Calculated properties

With HSE06@PBE, we obtain for rhombohedral Cs2SnBr3Cl3 (space group R3m, No. 160) (1 + 1 superlattice) a calculated band gap of 3.00 eV.

With PET-OMat-S (machine-learned potential), we obtain for rhombohedral Fe2Co2PdPtNi2 (space group R3m, No. 160) (2 + 2 superlattice) a volume of 12.5 Å^3/atom.

With DFT-LDA, we obtain for trigonal Ga2NP (space group P3m1, No. 156) a DOS within ~0.4 eV of EF of 0.079 states/eV per atom.

With PET-OMAD-S (machine-learned potential), we obtain for tetragonal lithium titanium sulfide Li4TiS4 (space group I-42m, No. 121) an E_f of -1.33 eV/atom.

With PBE+D3(BJ), we obtain for an ultrathin sheet of VAsBr a magnetization M of 0.32 Bohr magnetons per atom.

Calculations on monoclinic Rb2Li2SeS (space group P21/m, No. 11) (4 + 4 superlattice) with DFT (r2SCAN) yield a CBM effective mass of 0.32 m_0.

With DFT-LDA, we obtain for rhombohedral indium gallium aluminum oxide InGa2AlO6 (space group R3, No. 146) a CBM effective mass of 0.26 m_0.

Calculations on monoclinic magnesium cadmium oxide MgCdO2 (space group Cm, No. 8) with MACE-MPA-0 (machine-learned potential) yield a G_Hill of 28.48 GPa, a Hill Young's modulus EH of 77.59 GPa, a highest zone-center phonon frequency of the computed cell of 506.6 cm⁻¹, a Poisson's ratio (Voigt–Reuss–Hill average) of 0.362, a longitudinal wave velocity of the polycrystalline aggregate of 5.212 km s⁻¹ and a polycrystalline shear wave velocity of 2.422 km s⁻¹.

With PBE+D3(BJ), we obtain for a sheet of WSeTe (two layers, turned 180°, Te over Se) (remark: doubtful) a CBM depth below vacuum of 4.42 eV.

With DFT (PBEsol), we obtain for monoclinic NaLiMgGeO4 (space group Cm, No. 8) (1 + 1 superlattice) a mean Li–neighbor distance (6 nearest neighbors) of 2.270 Å and a mean Na–neighbor distance (6 nearest neighbors) of 2.310 Å.

With DFT-LDA, we obtain for an ultrathin sheet of tungsten sulfide WS2 (two layers, parallel, S over W) a calculated direct band gap of 1.825 eV.

With r²SCAN+rVV10, we obtain for AlGaSb2 (space group P3m1) (4 + 4 superlattice) a calculated band gap of 0.52 eV.

Calculations on an ultrathin sheet of thallium oxide Tl2O (two layers, turned 180°, Tl over a deeper Tl) with HSE06@PBE yield a calculated band gap of 1.30 eV.

Calculations on tetragonal sodium magnesium antimonide NaMgSb (space group P4/nmm, No. 129) with DFT (PBEsol) yield a CBM effective mass of 0.42 m_0.

With r²SCAN+D3(BJ), we obtain for an ultrathin sheet of BiSbSe2Te (two layers, turned 180°, Se over Te) (remark: doubtful) a CBM depth below vacuum of 4.55 eV.

Calculations on monoclinic Mg2SnGeO6 (space group Cm, No. 8) (1 + 1 superlattice) with rigid-ion Morse (force field) yield a G_Hill of 56.36 GPa, a Hill Young's modulus EH of 147.0 GPa and a highest zone-center phonon frequency of the computed cell of 883.4 cm⁻¹.

With MS2, we obtain for tetragonal lanthanum platinum aluminum silicide LaPt2AlSi (space group P4/nmm, No. 129) a DOS within ~0.4 eV of EF of 0.535 states/eV per atom.

With hybrid DFT (HSE06), we obtain for an ultrathin sheet of WSTe (two layers, turned 180°, S over W) (remark: doubtful) a VBM depth below vacuum of 3.34 eV.

Calculations on tetragonal cobalt nickel silicide CoNiSi4 (space group P4/mmm, No. 123) with DFT (PBE) yield a DOS within ~0.4 eV of EF of 0.195 states/eV per atom.

Calculations on tetragonal BaSrTiRuO6 (space group P4mm, No. 99) (1 + 1 superlattice) with TPSS (remark: doubtful) yield a magnetization M of 0.09 Bohr magnetons per atom.

Calculations on an ultrathin sheet of molybdenum telluride MoTe2 with DFT (PBEsol) (remark: doubtful: it includes the strain energy of another functional's geometry) yield an E_f of -0.19 eV/atom.

With DFT-LDA, we obtain for tetragonal SnSi2GeO8 (space group P-4m2, No. 115) (2 + 2 superlattice) a volume of 20.5 Å^3/atom.

Calculations on tetragonal La-Pd-Ga compound LaPd2Ga2 (space group P4/nmm, No. 129) with DFT (PBE) yield an E_f of -0.83 eV/atom.

With DFT (r2SCAN), we obtain for orthorhombic Hf-Co-Ni compound HfCoNi (space group Imma, No. 74) (1 + 1 superlattice) (remark: doubtful: it includes the strain energy of another functional's geometry) an E_f of -0.35 eV/atom.